DFT results

corundum-type In2O3 (R-3c), (0001) surface, 12.3 Å film
functional: r²SCAN
surface formation energy: 1.36 J m⁻²

ZrTa2Si6 (C222), (001) surface, 6.7 Å film
functional: MACE-MPA-0 (machine-learned potential)
surface formation energy: 1.98 J m⁻²

Au₂AgSn (P-6m2), (11-20)-oriented surface, 4.2 Å film
functional: rev-vdW-DF2
remark: doubtful: it includes the strain energy of another functional's geometry
surface formation energy: 0.78 J m⁻²

InAlSb₂ (R3m), (11-20)-oriented surface, 4.5 Å film
functional: PET-OMAD-S (machine-learned potential)
surface formation energy: 0.45 J m⁻²

Au₂S₃ (Fdd2), (010)-oriented surface, 3.6 Å film
functional: GGA-PBE
surface formation energy: 0.47 J m⁻²

GaAl₃As₃Sb (Cm), (010)-oriented surface, 4.1 Å film
functional: DFT-LDA
surface formation energy: 0.68 J m⁻²

elpasolite-type Cs₂AgInF₆, (110)-oriented surface, 12.7 Å film
functional: DFT-LDA
remark: doubtful: it includes the strain energy of another functional's geometry
surface formation energy: 0.44 J m⁻²

SrCaSi (Pnma), (001)-oriented surface, 13.5 Å film
functional: GGA-PBE
remark: doubtful: it includes the strain energy of another functional's geometry
surface formation energy: 0.76 J m⁻²